Computed values

Within r2SCAN+rVV10, Ga2Ca2GeO7 in P2_1, monoclinic is found to have a net magnetic moment of 0.0 μB/atom.
Within r2SCAN+rVV10, Zr3MnS8 in R-3m, rhombohedral is found to have a density of 3.64 g/cm³, an energy above competing phases of 83 meV/atom and a cohesive energy of 5.31 eV/atom.